## HfTa2V3C3 in P3m1
LDA results
D(E) averaged from about 0.2 eV below to about 0.2 eV above EF: 0.633 states/eV per atom

## GaBr₂I in C2/m, #12
HSE06+BSE results
lowest direct exciton binding energy: 1.489 eV
energy of the first bright exciton: 2.980 eV

## YPdZnGa2 in I-4m2
r²SCAN results
bulk resistivity at room temperature: 22 μΩ·cm

## RhLi₂Ga in P4/mmm, #123
r²SCAN results
volumetric mass density: 5.724 g/cm^3
mean nearest-neighbor separation: 2.534 Å
unit cell dimension a: 3.584 Å
length of lattice vector c: 4.213 Å
mean distance d_avg of the 12 nearest atoms from the Li site: 2.688 Å

## In₄NSbPAs in Cm, #8
r²SCAN results
unit cell dimension a: 13.73 Å
lattice constant b: 4.150 Å
length of lattice vector c: 7.243 Å
volumetric mass density: 5.741 g/cm^3
mean nearest-neighbor separation: 2.422 Å
conventional-cell β: 100.7 deg

## Sc₂Pt₃Al in R3̄m, #166
HSE12s+SOC results
cell volume per atom: 17 Å3/atom

## Cu₂CdGeTe₂Se₂ in Fmm2, #42
PET-MAD-S 1.6 (machine-learned potential) results
cell volume per atom: 26 Å3/atom

## Tl₂ZrCl₄IBr in Cm, #8, +4.5% biaxial strain in (001), no Poisson relaxation
PET-OMat-S (machine-learned potential) results
remark: doubtful: it relaxed to a cell whose proportions differ from the given one's by over 8%
energy difference ΔE with respect to the unstrained lattice: 7.095 meV/atom
mean in-plane normal stress in the tension-positive convention: 0.583 GPa

## β-Al₂TiO₅, uniaxial strain ε = -1.2% along [010]
LDA results
calculated Eg (direct): 3.211 eV

## Fe₅SiAs in P4/mmm, #123, biaxially strained by -2% in the (001) plane
GGA-PBEsol results
D(E) averaged from about 0.2 eV below to about 0.2 eV above EF: 1.076 states/eV per atom
electron spin polarization in an energy window around EF: -69.25 %
largest atomic spin magnetic moment: 2.143 Bohr magnetons
energy difference ΔE with respect to the unstrained lattice: 1.713 meV/atom
mean in-plane normal stress in the tension-positive convention: -0.881 GPa

## Nb₆Cr in C2/m, #12, uniaxial strain ε = +0.5% along [100]
GFN1-xTB (tight binding) results
energy difference ΔE with respect to the unstrained lattice: 0.118 meV/atom
uniaxial stress (tension positive): 0.438 GPa

## MgLuCu₃Ag in R3m, #160
PET-OMAD-S (machine-learned potential) results
minimum optical phonon frequency ω_min at the Γ point (imaginary modes negative): 78.61 cm^-1